When an O atom (bonded to 1 In, 1 Ga and 1 Zn; 3.19 Å from the defect) at an O vacancy holding one H (charge +1; as H on metal; the missing O was bonded to 1 Ga and 3 Zn; nearest metals Ga at 1.9 Å, Zn at 2.1 Å, Zn at 2.7 Å, Zn at 3.3 Å and Zn at 3.4 Å) in amorphous InGaZnO4 of low density (5.53 g/cm³) is calculated with DFT (r2SCAN) (remark: such values missed their lab check; a learned potential made the glass), the quadrupole coupling C_Q of ¹⁷O is 5.07 MHz and the field-gradient asymmetry η is 0.52.